First-principles data

gas-phase reaction SeHCl → SeH + Cl; a collision-limit estimate on r2SCAN-D4//PBE0-D3(BJ) (remark: not checked against measurements); log10 of the upper limit to the high-pressure-limit rate constant (s⁻¹) at 200 °C -12.1; log10 of the upper limit to the high-pressure-limit rate constant (s⁻¹) at 300 °C -7.3; log10 of the upper limit to the high-pressure-limit rate constant (s⁻¹) at 400 °C -3.9
substrate-free ZrO2 film 2 cation layers thick, cut parallel to the (100) plane of the monoclinic P21/c crystal, before adsorption; r2SCAN+rVV10 (remark: not checked against measurements; the k-mesh can miss a band edge); ionization energy averaged over both surfaces 7.62 eV; electron affinity averaged over both surfaces 3.69 eV; calculated band gap (counting any surface states) 3.94 eV
gas-phase reaction MoCpH(CO)3 → MoCp(CO)3 + H; a collision-limit estimate on ωB97M-V//PBE0-D3(BJ) (remark: not checked against measurements); log10 of the upper limit to the high-pressure-limit rate constant (s⁻¹) at 200 °C -14.6; log10 of the upper limit to the high-pressure-limit rate constant (s⁻¹) at 300 °C -9.2; log10 of the upper limit to the high-pressure-limit rate constant (s⁻¹) at 400 °C -5.4
amorphous SiO2 with 4.1 OH per nm², MoO2Cl2 adsorbed on a full inhibitor layer of trimethoxy(propyl)silane (bound by Si(nPr)(OMe)3 + H* → SiC5H13O2* + CH4O; 2.8 per nm²), less one molecule per cell,, 1.45 nm² cell; transition-state theory on rev-vdW-DF2//r2SCAN+rVV10 (remark: not checked against measurements; one patch of a glass that a learned potential made; the slab has a lower form; with estimated vibrations); kB T² d ln k_des/dT for molecular desorption at 400 °C 0.65 eV; lg(k_des/s⁻¹), molecular desorption, T = 250 °C 11.3; lg(k_des/s⁻¹), molecular desorption, T = 400 °C 12.7
clean (10-10) surface of GaN following HF adsorption to a coverage of 1.0 molecules/nm², reaction HF(g) → HF(surface, split or whole), periodic surface cell, 0.99 nm² in area; RPBE//r2SCAN+rVV10 (remark: not checked against measurements); average reaction energy from zero to this coverage -2.26 eV
Ru(0001) (clean surface), O atom (in C4CrO4; bonded to C; one of 2 alike) of reacted Cr(CO)6 (split into C4CrO4 (on Ru) and 2 × CO (on Ru)), 0.99 nm⁻² coverage; r2SCAN on r2SCAN+rVV10 geometries (remark: other products may be lower; a charge-transfer final state, so the main line may lie higher); Q_Bader of O (final state, incl. core-hole charge) -0.72 e; increase in the adsorbate's Bader electron population with the core hole (an overestimate of the charge transfer) 0.91
O_i in a-In-Ga-Zn-O (In:Ga:Zn = 2:3:1), site forming a peroxide in charge state 0, one O bonded to Ga (1.94 Å) and In (2.12 Å), the other to Ga (2.00 Å) and In (2.61 Å), Fermi level at the CBM, relative to ½O2; HSE06 (relaxed in HSE06) (remark: a learned potential made the glass; not checked against measurements, and a related check on crystals missed; one site in one model); formation energy at charge 0 1.14 eV
SrSn4 in Cmcm, at the r2SCAN equilibrium geometry, lattice constants ordered a < c < b; HSE06 + Boltzmann transport with a constant mean free path (remark: the same calculation in r2SCAN missed its lab check); effective carrier density derived from the magnitude of the averaged Hall coefficient at 295 K 10.5 ×10²² cm⁻³; Hall mobility at 295 K normalized to a 1 nm mean free path 0.410 cm²/(V s)
amorphous oxide with a metal composition of In:Ga:Zn = 5:1:3, Zn atom (bonded to 4 O; to 5 O without the defect; 3.99 Å from the defect) at an O vacancy (charge 0; the missing O was bonded to 2 In, 1 Ga and 1 Zn; nearest metals Ga at 1.7 Å, Zn at 1.7 Å, In at 2.5 Å, In at 3.0 Å and Ga at 3.5 Å); HSE06 on r2SCAN geometries (remark: such values missed their lab check; a learned potential made the glass); electric quadrupole interaction constant C_Q(⁶⁷Zn) 19.2 MHz
gaseous Al(OEt)3⁺, doublet, cation of: triethoxoaluminium; ωB97X-D3(BJ); Hirshfeld partial charge on aluminum 0.77 e; least positive Hirshfeld charge on one ethoxo ligand -0.12 e; most positive Hirshfeld charge on one ethoxo ligand 0.45 e; spin population (Hirshfeld) of the aluminum atom 0.01; lowest Hirshfeld spin population on one ethoxo ligand 0.02; highest Hirshfeld spin population on one ethoxo ligand 0.93
the gas-phase ligand exchange Co(CH2CHCH2)(CO)3 + SiH2Cl2 → CoCl(CO)3 + SiH2ClCH2CHCH2; PBE0-D3(BJ)//ωB97X-D3(BJ) (remark: not checked against measurements); enthalpy of reaction at 298 K 19.7 kJ mol⁻¹
Al(111) with 3.6 H per nm² on its terrace, etch step *AlH + *H → AlH2(g) (the Al is an adatom, and takes H from the terrace), 1.10 nm² cell; rev-vdW-DF2//r2SCAN+rVV10 (remark: not checked against measurements; the open-shell product is less sure); maximum energy climb along the path through desorption, from any state to a later one 2.32 eV
hydroxylated m-HfO2(-111) with terminal and bridging OH coverages of 2.3 and 2.3 nm⁻², C atom (bonded to O and Ru; one of 3 alike) of intact adsorbed tricarbonyl(1,3-cyclohexadiene)ruthenium, 0.76 nm⁻² coverage; r2SCAN on r2SCAN+rVV10 geometries; atoms-in-molecules (AIM) charge on C in the ground state 1.00 e; spread of the C 1s initial-state shifts across like atoms (highest minus lowest) 0.26 eV
Ag in Fm-3m, sheared along [11-2] on (111), cell otherwise free to relax; r2SCAN meta-GGA; ρv² of the slowest elastic wave under 12.2% shear strain 3.3 GPa
α-Al2O3, As substitutional on O (AsO), charge +1, atom: O with 3 Al at 1.87 to 2.16 Å and 1 As at 1.98 Å, 2.0 Å from the defect; r2SCAN meta-GGA; QTAIM atomic charge of O in the ground state -1.47 e; change in O Bader charge relative to the perfect crystal 0.20 e
gas-phase ion-pair formation e⁻ + VO(OiPr) → V(OiPr)⁺ + O⁻ + e⁻; ωB97M-V//ωB97X-D3(BJ) (remark: not checked against measurements; unsure, as CCSD(T) disagrees); 0 K thermochemical threshold energy 11.17 eV